Pd2Pt2NiCu3 [P4mm], 1 + 1 superlattice; DFT (PBEsol); Θ_D (elastic): 319.5 K
Er₂B₃C₂ [Cmmm]; SevenNet-0 (machine-learned potential); Θ_D (elastic): 392.7 K
Ni₂Fe₂V [C2/m]; MACE-MPA-0 (machine-learned potential) (remark: not the ground state); Θ_D (elastic): 432.2 K
In₃AgSbAsSe₂ [Pmm2], superlattice with 1/1 periodicity; PET-OMAD-S (machine-learned potential); Θ_D (elastic): 187.1 K
HfZrSi₂ [Pmn2₁]; PET-MAD-S 1.6 (machine-learned potential); Θ_D (elastic): 432.1 K
NbTaMg₂Ca₂N₆ [C2], superlattice with 1/1 periodicity; PET-MAD-S 1.6 (machine-learned potential); Θ_D (elastic): 488.8 K
Fe₂Mn₂Sc₄Si₃Ge [Pm], superlattice with 2/2 periodicity; PET-OMat-S (machine-learned potential); Θ_D (elastic): 442.9 K
Fe₂SiSe [Cmcm]; SevenNet-l3i5 (machine-learned potential) (remark: doubtful: it relaxed to a cell whose proportions differ from the given one's by over 8%); Θ_D (elastic): 355.3 K
IrCoLiSi [R3̄m], superlattice with 2/2 periodicity; r2SCAN meta-GGA; Θ_D (elastic): 514.1 K
NbTaTi₂ [P2₁/m], superlattice with 2/2 periodicity; DFT (PBEsol); Θ_D (elastic): 250.8 K
FeMn₅ [Cmmm]; MACE-MPA-0 (machine-learned potential); Θ_D (elastic): 433.8 K
PtPdYb₂Sb₂ [Pmn2₁], superlattice with 2/2 periodicity; DFT (PBEsol); Θ_D (elastic): 217.7 K
NbVFe [Pmmn], 2 + 2 superlattice; r2SCAN meta-GGA; Θ_D (elastic): 442.7 K
W₆MoNb [Pmmm], superlattice with 1/1 periodicity; DFT (PBEsol); Θ_D (elastic): 378.6 K
SnNi₂La₂SiN₂ [P4mm], superlattice with 1/1 periodicity; SevenNet-0 (machine-learned potential); Θ_D (elastic): 297.8 K
MgGaZn₂ [C2/m]; MACE-MPA-0 (machine-learned potential); Θ_D (elastic): 180.3 K
Al₂In₂PNSb₂ [Pmm2], superlattice with 1/1 periodicity; PET-OMat-S (machine-learned potential); Θ_D (elastic): 243.9 K
Nb5Cr [Cmmm]; MACE-MPA-0 (machine-learned potential); Θ_D (elastic): 245.4 K
Ir₄CaSr₂Ba [Pm], superlattice with 1/1 periodicity; PET-OMAD-S (machine-learned potential); Θ_D (elastic): 185.3 K
GaAlTiCd [Pmmm], superlattice with 1/1 periodicity; MACE-MPA-0 (machine-learned potential); Θ_D (elastic): 386.1 K
CaCoAuSiGe [Imm2], 1 + 1 superlattice; PET-OMat-S (machine-learned potential); Θ_D (elastic): 296.1 K
TiNiPt2Ga2 [Amm2]; PET-OMat-S (machine-learned potential); Θ_D (elastic): 261.6 K
Ga₂InAsPSb [Pmm2], superlattice with 1/1 periodicity; PET-MAD-S 1.6 (machine-learned potential); Θ_D (elastic): 281.2 K
NiCuO₂ [Pmmm], superlattice with 1/1 periodicity; DFT (PBEsol); Θ_D (elastic): 378.7 K
NiPtIr₂ [I4̄m2]; DFT (PBEsol); Θ_D (elastic): 392.3 K
CoScC₂ [Amm2]; HSE06 hybrid DFT; Θ_D (elastic): 666.0 K
LaTeO [Cmce]; SevenNet-l3i5 (machine-learned potential); Θ_D (elastic): 243.4 K
PtNiCo₄ [Pmn2₁], superlattice with 2/2 periodicity; EAM (force field); Θ_D (elastic): 331.4 K
Bi₂HgAgSr₂ [P3m1], superlattice with 2/2 periodicity; r2SCAN meta-GGA; Θ_D (elastic): 158.3 K
Ta3Nb3Pt2 [R32], 1 + 1 superlattice; PET-MAD-S 1.6 (machine-learned potential); Θ_D (elastic): 223.9 K
Cu₂BeSiS₄ [Amm2]; PET-MAD-S 1.6 (machine-learned potential); Θ_D (elastic): 431.9 K
TiHfC [R3m], superlattice with 1/1 periodicity; PET-OMAD-S (machine-learned potential); Θ_D (elastic): 370.8 K